LAK run on ordered HgSe0.8Te0.2(100) surface in I-4m2, 8.8 Å slab finished: electron affinity = 4.55 eV
HSE run on Zr2IrAuSn2(11-20) surface in R3m, 9.0 Å slab finished: electron affinity = 4.09 eV
GGA-PBE run on zincblende SiC(110) surface, H-passivated thin film, t = 15.5 Å finished: electron affinity = 3.37 eV
GGA-PBE run on ordered In0.5Al0.5Sb(11-20) surface in P3m1, 4.5 Å slab finished: electron affinity = 3.70 eV
GGA-PBE run on zincblende CdS(110) surface in F-43m, 8.4 Å slab finished: electron affinity = 4.35 eV [experimental value: CdS (P63mc): electron affinity 4.5 eV (approximate value)]
GGA-PBE run on chalcopyrite AgAlSe2(110) surface, 8.5 Å slab finished: electron affinity = 4.06 eV
GGA-PBE run on HfSnS4 in Imma, (110) surface, 5.1 Å film finished: electron affinity = 4.82 eV
PBE+D3(BJ) run on Ta2S5 in C2/m, sheet, 1 layer finished: electron affinity = 5.63 eV
GGA-PBEsol run on ScYAlN3(11-20) surface in P3m1, 4.7 Å slab finished: electron affinity = 2.86 eV
GGA-PBE run on ordered In0.4Al0.6P(100) surface in Imm2, 6.0 Å slab finished: electron affinity = 4.77 eV
r²SCAN run on MgZn3S2Se2 in P3m1, (11-20) surface, 8.0 Å film finished: electron affinity = 3.42 eV
GGA-PBE run on CdGePAs(11-20) surface in R3m, 4.1 Å slab finished: electron affinity = 4.30 eV
r2SCAN+rVV10 run on InAlO3(10-10) surface in P63/mmc, 11.3 Å slab finished: electron affinity = 3.88 eV
PBE+D3(BJ) run on wurtzite LiI(10-10) surface, 11.9 Å slab finished: electron affinity = 2.19 eV [experimental value: LiI (Fm-3m): electron affinity 1.4 eV]
GGA-PBEsol run on rocksalt MgO(110) surface, 13.4 Å slab finished: electron affinity = 2.52 eV [experimental value: MgO (Fm-3m): electron affinity 1.2 eV]
r2SCAN+D3(BJ) run on ordered InSe0.5S0.5 in P63mc, two-dimensional crystal, 3-layer slab (remark: doubtful) finished: electron affinity = 4.86 eV
GGA-PBEsol run on SrCaH4 in Pmc21, (010) surface, 13.9 Å film finished: electron affinity = 1.10 eV
DFT-LDA run on Sn3S2Se4 in R3, two-dimensional crystal, 2-layer slab (remark: doubtful) finished: electron affinity = 5.69 eV
GGA-PBE run on ordered Hf0.5Zr0.5O2(010) surface in Pmmn, 3.6 Å slab finished: electron affinity = 2.48 eV
GGA-PBEsol run on ordered Al0.75Ga0.25Se0.5S0.5, two-dimensional crystal (remark: doubtful) finished: electron affinity = 3.88 eV
r2SCAN+D3(BJ) run on HfSnS2Se2 in P2/m, two-dimensional crystal, 2-layer slab finished: electron affinity = 6.24 eV
LAK run on YInN2 in I41/amd, (001) surface, 9.3 Å film finished: electron affinity = 3.47 eV
PBE0@PBE run on BiSi2NbO8(100) surface in I-4m2, 6.9 Å slab finished: electron affinity = 3.46 eV
HSEsol run on BN in P-6m2, sheet, 3 layers finished: electron affinity = 0.94 eV [experimental value: BN (cubic, F-43m): electron affinity -0.3 eV]
DFT-LDA run on c-BP(110) surface, 16.0 Å slab finished: electron affinity = 5.35 eV
HSE06@PBE run on CuPt-ordered Ga0.5Al0.5As(11-20) surface, 12.0 Å slab finished: electron affinity = 3.94 eV
rev-vdW-DF2 run on CrBr3 in R-3, two-dimensional crystal, 2-layer slab finished: electron affinity = 4.91 eV
DFT-LDA run on ordered CdSe0.5Te0.5(11-20) surface in P3m1, 8.9 Å slab finished: electron affinity = 4.09 eV
GGA-PBEsol run on ordered Mg0.5Cd0.5I2, two-dimensional crystal finished: electron affinity = 4.00 eV
HSE06@PBE run on ordered AlP0.6As0.4(100) surface in Imm2, 7.9 Å slab finished: electron affinity = 3.98 eV
rSCAN run on chalcopyrite BeSiN2(110) surface, 7.2 Å slab finished: electron affinity = 3.58 eV
GGA-PBEsol run on baddeleyite TiO2(010) surface, 4.9 Å slab finished: electron affinity = 3.82 eV [experimental value: TiO2 (phase not stated): electron affinity 4 eV]